| Formula | Symmetry | Case | Theory | Remark | Result | expt. |
|---|---|---|---|---|---|---|
| Sr6Y3CdAg5 intermetallic | Cmmm | closely spaced dopants | r2SCAN+D3(BJ)-ATM | - | density of states within about 0.4 eV of the Fermi level 0.874 states/eV per atom | - |
| Nb3W intermetallic | R-3m | (0001) facet, 5.6 Å thick | HSE | - | calculated band gap 0.0 eV | - |
| HfS3 (hafnium trisulfide) | P21/m | ruthenium replacing sulfur (Ru(S)) (site 2 of 3), doped with 16.7% ruthenium | rVV10 | doubtful: the moment doesn't fit the electron count, so bands are partly filled on this k-mesh | net spin moment of the cell 0.914 μB; largest spin moment on one atom 0.618 μB | - |
| BaIr intermetallic | P63/mmc | (11-20) facet, 10.9 Å thick | vdW-DF3-opt2 | - | density of states within about 0.2 eV of the Fermi level 1.231 states/eV per atom | - |
| CuBi3O6 | P2/m | (110) surface, 12.6 Å film | HSEsol | - | calculated smallest direct gap 1.431 eV | - |
| SrMoF6 (strontium molybdenum fluoride) | R-3 | bismuth replacing molybdenum (Bi(Mo)), substituted fraction x = 1/4 | r²SCAN | - | spin polarisation near the Fermi level 99.95 %; net spin moment of the cell 5 μB; largest spin moment on one atom 1.050 μB | - |
| MoWCoNi2Si4 | Cm | - | HSE | - | calculated band gap 0.0 eV | - |
| Pt10LiPdAg4 intermetallic | Cmmm | - | PET-OMat-S (machine-learned potential) | - | transverse speed of sound in a polycrystal 1.761 km/s; elastic Debye temperature 235.4 K | - |
| ZrV2O7 | Pa-3 | W substituting for V, 1 in 8 | SCAN0 | - | calculated widest gap near the Fermi level 2.889 eV; largest spin moment on one atom 0.783 μB | undoped ZrV2O7 (Pa-3): optical gap 2.05 eV (ceramic, 298 K, UV-vis absorption) |
| Ga7SeN8 | Cm | pair arrangement: intermediate | GGA-PBEsol | - | interaction energy of the pair (negative for attraction) -1.307 eV | - |
| BaLaZn4 intermetallic | P6/mmm | - | WC | doubtful: it includes the strain energy of another functional's geometry | formation energy -0.2 eV per atom | - |
| SrAuAs | P-6m2 | (11-20) surface, 11.0 Å film | GGA-PBEsol | - | density of states within about 0.2 eV of the Fermi level 0.215 states/eV per atom | - |
| Sc5P4O | I4 | - | GGA-PBEsol | - | density of states within about 0.4 eV of the Fermi level 0.207 states/eV per atom | - |
| Co3Ga2Ge (cobalt gallium germanide) | Cmmm | - | HSE | - | density of states within about 0.4 eV of the Fermi level 0.276 states/eV per atom; spin polarisation near the Fermi level -13.82 %; largest spin moment on one atom 1.044 μB | - |
| β′-molybdenum(VI) oxide | - | zirconium replacing molybdenum (Zr(Mo)) (site 2 of 2), substituted fraction x = 1/8 | LDA | doubtful: it includes the strain energy of another functional's geometry | substitution energy 0.5 eV | - |
| Ti3InS6 (titanium indium sulfide) | R-3 | - | rev-vdW-DF2 | doubtful: it includes the strain energy of another functional's geometry | formation energy -1.4 eV per atom | - |
| rutile TiO2 | P42/mnm | Se substituting for O, 1 in 32 | r2SCAN+D3(BJ)-ATM | - | calculated widest gap near the Fermi level 1.623 eV; calculated gap between filled and empty levels 1.623 eV | undoped TiO2 (rutile, P42/mnm): band gap 3.0 eV |
| magnesium metasilicate post-perovskite | Cmcm | lutetium replacing magnesium (Lu(Mg)), substituted fraction x = 1/6 | HSE | doubtful: it includes the strain energy of another functional's geometry | substitution energy 2.5 eV | - |
| ordered Sn0.1Ge0.3Si0.6 | R3m | phosphorus replacing silicon (P(Si)) (site 6 of 6), substituted fraction x = 1/42 | GGA-PBEsol | doubtful | substitution energy 0.3 eV | - |
| TaW3S7Te | P3m1 | neutral sulfur vacancy (V(S)) (site 7 of 7), 36 atoms per supercell, pure elements as reference | r2SCAN+D3(BJ) | - | formation energy 3.1 eV | - |
| Fr5AuBr4 | Fmmm | S substituting for Br (site 2 of 2), 1 in 12 | r²SCAN | doubtful: two programs disagree under PBEsol | largest spin moment on one atom 0.882 μB | - |
| Hf2Ti4In2C | I4/mmm | (101) surface, 4.9 Å film | r²SCAN | - | work function 3.9 eV | - |
| AuCu3-type uranium trialuminide | - | (111) facet, 9.7 Å thick | LDA | not the ground state | magnetic moment 0.5 μB per atom | - |
| Na3Cu3P2Se2S6 | P1 | - | GGA-PBEsol | - | formation energy -0.5 eV per atom | - |